DFT results

At the r²SCAN level, a neutral O vacancy in Hg2OCl (C2/c) (32-atom cell, from the pure elements) shows an E_form of 1.6 eV.
At the EAM (force field) level, FeCo2Pd2 (P-1) shows an average volume per atom of 13 Å³/atom.
At the HSE level, a neutral Pb vacancy (next to 5 S) in Pb6S4SeTe (Cm) (36-atom cell, from the pure elements) (remark: doubtful: it includes the strain energy of another functional's geometry) shows an E_form of 2.9 eV.
At the SevenNet-0 (machine-learned potential) level, a sheet of Hf3ZrSeTe7 (Cm) (1 layer) (remark: doubtful: it includes the strain energy of another functional's geometry) shows an enthalpy of formation of -0.9 eV per atom.
According to r²SCAN, a neutral tellurium vacancy defect in Mg2Cd2S3Te (R3m) (32-atom cell) has an average outward displacement of the defect's nearest neighbors of -0.267 angstrom and a max. displacement of host atoms of 0.441 angstrom.
At the HSE level, In2BiS (Fddd) shows an average volume per atom of 27 Å³/atom.
According to r2SCAN+D3(BJ), a neutral scandium vacancy defect in Na2YScSe4 (P2/m) (32-atom cell, from the pure elements) has an E_form of 8.7 eV.
According to r²SCAN, a neutral titanium vacancy defect (site 3 of 3) in SrTi2O5 (C2) (48-atom cell) (remark: doubtful: the cell isn't fully relaxed) has a calculated width of the largest electronic gap close to EF of 1.626 eV and a calculated energy separation between the highest filled and lowest empty states of 0.868 eV.
At the HSE level, neutral helium at an interstitial site in BaMnWO6 (P312) (27-atom cell) shows a max. displacement of host atoms of 0.057 angstrom.
At the LDA level, Sc2Ru3Ni (R-3m) shows a DOS within ~0.4 eV of EF of 0.867 states/eV per atom.
According to LDA, a substitutional calcium impurity at the strontium site in SrWO4 (C2/c) (1 in 4) (remark: doubtful: it includes the strain energy of another functional's geometry) has a substitution energy of 0.1 eV.
At the PBEsol+D3(BJ) level, the (11-20) face of Cs3Cl2Br (P-3m1) (9.9 Å film) (remark: doubtful: it includes the strain energy of another functional's geometry) shows a surface energy of 0.3 J m⁻².